Simulation summary

A neutral N interstitial (N_i) in ordered Zr0.6Ti0.4N (R-3m) (40-atom cell, from the pure elements) was studied in WC (remark: doubtful: it includes the strain energy of another functional's geometry), where its formation enthalpy equals 2.83 eV. Within MACE-MPA-0 (machine-learned potential), a neutral W vacancy (next to 6 S) in WSTe (P-6m2) (36-atom cell, from the pure elements) (remark: doubtful: it includes the strain energy of another functional's geometry) is found to have a formation enthalpy of 3.51 eV. Within r2SCAN, a neutral Sb antisite on the Sc site (Sb_Sc) in LaSbSc (I4/mmm) (30-atom cell, from the pure elements) (remark: doubtful: it includes the strain energy of another functional's geometry) is found to have a formation enthalpy of -0.23 eV. Within PBEsol, a neutral O vacancy (site 7 of 16) in Ba3SrMo4O16 (P1) (24-atom cell, from the pure elements) is found to have a formation enthalpy of 5.15 eV. Within PBE, a neutral Sc monovacancy (V_Sc) (site 2 of 2) in ordered Sc0.75Al0.25N (P4/mmm) (32-atom cell, from the pure elements) (remark: doubtful: it includes the strain energy of another functional's geometry) is found to have a formation enthalpy of 8.73 eV. A neutral N monovacancy (V_N) (6-fold site) in Hf2IMgN3 (P4/mmm) (28-atom cell, from the pure elements) was studied in PBEsol, where its formation enthalpy equals 3.78 eV. Within revPBE, a neutral O monovacancy (V_O) (site 3 of 6) in MgO3Zn2 (P3m1) (36-atom cell, from the pure elements) (remark: doubtful: it includes the strain energy of another functional's geometry) is found to have a formation enthalpy of 3.97 eV. Within SevenNet-l3i5 (machine-learned potential), a neutral Nb antisite on the Na site (Nb_Na) in LiNaNb2O6 (R3) (40-atom cell, from the pure elements) is found to have a formation enthalpy of 1.80 eV. Within PBEsol, a neutral Sb vacancy in YPtSb (F-43m) (24-atom cell, from the pure elements) is found to have a formation enthalpy of 3.72 eV. Within PBE, a neutral In vacancy in BaIn4Si3 (P4/mmm) (32-atom cell, from the pure elements) is found to have a formation enthalpy of 0.28 eV. Within PBEsol, a neutral Pt monovacancy (V_Pt) in FeSi-type AlPt (32-atom cell, Pt-rich) is found to have a formation enthalpy of 2.20 eV. Within PBE, a neutral Ge antisite on the Pd site (Ge_Pd) in Ge2PdPt3Si2 (Pm) (32-atom cell, from the pure elements) (remark: doubtful: it includes the strain energy of another functional's geometry) is found to have a formation enthalpy of 2.93 eV. A neutral Si antisite on the Ge site (Si_Ge) (site 3 of 4) in ordered Ge0.8Si0.2 (C2/m) (30-atom cell, Si-rich) was studied in LAK (remark: doubtful: it includes the strain energy of another functional's geometry), where its formation enthalpy equals 0.06 eV. Within rSCAN, a neutral interstitial Li atom (Li_i) in M'-O4TaY (P2/c) (24-atom cell, from the pure elements) (remark: doubtful: it includes the strain energy of another functional's geometry) is found to have a formation enthalpy of 0.83 eV. Within PET-OMAD-S (machine-learned potential), a neutral Li monovacancy (V_Li) in AlLaLi2 (Fm-3m) (32-atom cell, from the pure elements) is found to have a formation enthalpy of -0.09 eV. Within PBEsol, a neutral Si interstitial (Si_i) in GeMg4O8Si (P3m1) (28-atom cell, from the pure elements) is found to have a formation enthalpy of 3.23 eV. A neutral Al antisite on the In site (Al_In) (site 2 of 4) in AlIn4P3Sb2 (Cm) (30-atom cell, from the pure elements) was studied in PBEsol, where its formation enthalpy equals -0.27 eV. Within PBE, a neutral Al antisite on the Ti site (Al_Ti) (next to 2 Al, 3 As, 6 Pt and 4 Ti) in AlAsPt2Ti2 (Pmn21) (24-atom cell, from the pure elements) (remark: doubtful: it includes the strain energy of another functional's geometry) is found to have a formation enthalpy of 1.96 eV. Within PBE+D3(BJ), a neutral O interstitial (O_i) in LiNaO (P63/mmc) (24-atom cell, from the pure elements) (remark: doubtful: it includes the strain energy of another functional's geometry) is found to have a formation enthalpy of -0.55 eV. A neutral interstitial Cu atom (Cu_i) in zinc-blende CHf (F-43m) (32-atom cell, Hf-rich) was studied in MACE-MPA-0 (machine-learned potential), where its formation enthalpy equals -0.41 eV. A neutral Pb monovacancy (V_Pb) (next to 6 S) in Pb2S2SeSn (P3m1) (under +1% of biaxial strain in the (0001) plane, 24-atom cell, from the pure elements) was studied in MS2 (remark: doubtful: it includes the strain energy of another functional's geometry), where its formation enthalpy equals 0.95 eV. Within PBEsol, a neutral Si monovacancy (V_Si) (5-fold site) in BaMg2Si3Zn2 (P-4m2) (32-atom cell, from the pure elements) is found to have a formation enthalpy of 1.29 eV. A neutral Ti monovacancy (V_Ti) in ordered Hf0.5Ti0.5Si (Pmc21) (32-atom cell, from the pure elements) was studied in rSCAN (remark: doubtful: it includes the strain energy of another functional's geometry), where its formation enthalpy equals 3.51 eV. A neutral B monovacancy (V_B) in B2Ir3La (P6/mmm) (36-atom cell, from the pure elements) was studied in r2SCAN, where its formation enthalpy equals 0.83 eV. Within r²SCAN+D4, a neutral Mg-on-Zn antisite in MgZnSi2N4 (P21) (32-atom cell, from the pure elements) (remark: doubtful: it includes the strain energy of another functional's geometry) is found to have a formation enthalpy of -1.65 eV. A neutral Al monovacancy (V_Al) (next to 9 Al and 3 Cd) in Al4Cd (R-3m) (35-atom cell, Cd-rich) was studied in optB88-vdW (remark: doubtful: it includes the strain energy of another functional's geometry), where its formation enthalpy equals 0.18 eV. A neutral Al antisite on the Ga site (Al_Ga) (next to 4 As) in AlAs4Ga5P2 (R3) (24-atom cell, from the pure elements) was studied in PET-OMat-S (machine-learned potential), where its formation enthalpy equals -0.29 eV. Within PBE+D3(BJ), a neutral Sn interstitial (Sn_i) in stannite CdCu2S4Sn (I-42m) (32-atom cell, from the pure elements) (remark: doubtful: it includes the strain energy of another functional's geometry) is found to have a formation enthalpy of 2.21 eV. A neutral Sn monovacancy (V_Sn) in Au5Sn (R32) (24-atom cell, Sn-rich) was studied in PBEsol (remark: doubtful), where its formation enthalpy equals 1.86 eV. A neutral Mo-on-Zr antisite in C15 ZrMo2 (Fd-3m) (24-atom cell, Zr-rich) was studied in r2SCAN, where its formation enthalpy equals 1.92 eV. Within PET-MAD-S 1.6 (machine-learned potential), a neutral Zr vacancy (site 1 of 2) in HfZr3N4 (Imm2) (32-atom cell, from the pure elements) is found to have a formation enthalpy of 4.47 eV. Within PBEsol+D3(BJ), a neutral Zn monovacancy (V_Zn) (site 1 of 2) in CdMg3O6Zn2 (Cm) (36-atom cell, from the pure elements) (remark: doubtful: it includes the strain energy of another functional's geometry) is found to have a formation enthalpy of 6.31 eV.